Calculated properties

Cs2NiCl5 in #107 by r²SCAN50 => maximum spin magnetic moment on a single atom 1.559 Bohr magnetons
NiGaO3 in R-3 by HSE03 => maximum spin magnetic moment on a single atom 0.930 Bohr magnetons